According to HSE06-D3(BJ)//r2SCAN+rVV10, the reaction C6H15OSi* + H* → C6H16OSi at a full inhibitor layer of (tert-butyl)(dimethylamino)dimethylsilane (bound by SiMe2(tBu)(NMe2) + H* → SiC6H15* + C2H7N; 2.1 per nm²) on amorphous SiO2 with 4.1 OH/nm² (1.45 nm² supercell) (remark: r2SCAN+rVV10 missed its lab check on layers' densities and losses; one patch of a glass that a learned potential made; the slab has a lower form) has a reaction energy (to the separated products) of 2.59 eV.
According to optB88-vdW//r2SCAN+rVV10, the reaction OH* + AcOH → OAc* + H2O (AcOH = acetic acid) on amorphous Al2O3 with 7.2 OH/nm² (1.11 nm² supercell) (remark: not checked against measurements; one patch of a glass that a learned potential made; the slab has a lower form) has a reaction energy (from the separated reactants to the adsorbed products) of -0.97 eV.
According to RPBE//rev-vdW-DF2, the surface reaction CH3CHC(a) → CH2CHC(a) + H(a) on the Si termination of HfSi(210) (unit cell axes b < c < a) (remark: not checked against measurements) has a reaction energy (each species adsorbed separately) of 0.31 eV.
At the RPBE//rev-vdW-DF2 level, the reaction MoHCp(CO)3* + H* → MoH(CO)3* + CpH* on Mo(110) (remark: this method puts whole depositions too far uphill) shows a reaction energy (each species adsorbed separately) of 0.72 eV.
At the optB88-vdW//rev-vdW-DF2 level, the reaction CH2CO* → CHCO* + H* on W(110) (remark: not checked against measurements) shows a reaction energy (each species adsorbed separately) of -0.59 eV.
According to rev-vdW-DF2, RhCl* -> Rh* + Cl* on RhAl(110) terminated by both Al and Rh (remark: this method puts whole depositions too far uphill) has a reaction energy (each species adsorbed separately) of -0.08 eV.
At the r2SCAN+rVV10//rev-vdW-DF2 level, *CH3NH → *CH3N + *H on the Al/Co-terminated CoAl(110) facet (remark: not checked against measurements; the slab's lower magnetic state isn't used) shows a reaction energy (each species adsorbed separately) of -0.81 eV.
According to r2SCAN+rVV10//rev-vdW-DF2, dissociation of adsorbed O2 into 2 adsorbed O atoms on Ir(111) (remark: not checked against measurements) has a reaction energy (each species adsorbed separately) of -2.57 eV.